{"compound": "AsP", "space_group": "P3m1", "system": "2D sheet, 2 layers thick", "method": "LDA", "remark": "doubtful", "electron affinity [eV]": 5.05}
{"compound": "ZnMoN2(11-20)", "space_group": "P6_3mc", "system": "slab thickness = 5.8 Å", "method": "HSEsol", "electron affinity [eV]": 3.52}
{"compound": "NaMg2AlSe4(100)", "space_group": "I-42m", "system": "slab thickness = 12.6 Å", "method": "SOGGA", "electron affinity [eV]": 3.97}
{"compound": "ScSbTe(100)", "space_group": "I4/mmm", "system": "slab thickness = 4.1 Å", "method": "PBEsol", "electron affinity [eV]": 4.23}